Calculated properties

With PBEsol on HSE06 geometries, we obtain for a Cr_{Al} center in α-Al2O3 [#167] (charge +2, spin 1/2, about C1 symmetry, nucleus: O with 1 Cr at 1.68 Å and 3 Al at 1.99 to 2.23 Å, 1.68 Å from the atom with the most spin) an isotropic ¹⁷O hyperfine coupling a of 4.23 MHz, an axial ¹⁷O hyperfine coupling b (A∥ = a + 2b) of 3.51 MHz and a net spin on the atom (in its Voronoi cell) of -0.055 electrons.
Calculations on a Se_{O} center in monoclinic HfO2 (charge +1, spin 1/2, on the O site with 3 Hf at a mean 2.08 Å, about C1 symmetry, nucleus: O with 3 Hf at 2.05 to 2.25 Å, 2.44 Å from the atom with the most spin) with DD-PBE0 on HSE06 geometries (remark: this charge is never the stable one) yield an isotropic ¹⁷O hyperfine coupling a of -42.7 MHz, an axial ¹⁷O hyperfine coupling b (A∥ = a + 2b) of -35.0 MHz, a quadrupole coupling eQVzz/h of ¹⁷O of -1.86 MHz and a net spin on the atom (in its Voronoi cell) of 0.209 electrons.
Calculations on the (Ge_{Zr} + Ti_{Zr}) complex in monoclinic ZrO2 [#14] (charge +1, spin 1/2, about C1 symmetry, nucleus: O with 3 Zr at 2.06 to 2.16 Å, 2.78 Å from the atom with the most spin) with r2SCAN on HSE06 geometries (remark: a lower, rearranged state exists; in a test radical the isotropic part was over 25% off the all-electron value) yield an isotropic ¹⁷O hyperfine coupling a of -6.39 MHz and an axial ¹⁷O hyperfine coupling b (A∥ = a + 2b) of -5.80 MHz.